Simulation summary

HfTi2NbN4 in No. 156; DFT-r2SCAN; mean density of states in a window of roughly ±0.2 eV centred on E_F 0.435 states/eV per atom